Computed values

r²SCAN run on amorphous InGaZnO4, In atom (with a share of the trapped electrons; neighbours O at 2.07, 2.19, 2.33 and 2.43 Å; nearest metal In at 2.92 Å; 2.65 Å from the defect) at interstitial H (charge -1; as a hydroxyl; nearest metals Zn at 2.4 Å, Ga at 2.6 Å, In at 2.6 Å, In at 2.9 Å and Zn at 3.2 Å) (remark: not checked against measurements; a learned potential made the glass; it may ionize in a larger cell; metals trap two of the electrons, and in HSE06 such forms are almost never as stable as charge +1; includes a lasting rearrangement of the glass; without the cell's charged background, about 0.2 eV higher per unit of positive charge; with the core hole its sign may differ) finished: initial-state In 1s binding-energy shift (relative to its element's mean in the defect-free film) = 0.26 eV, initial-state In 1s binding-energy shift (relative to the same atom without the defect) = 0.33 eV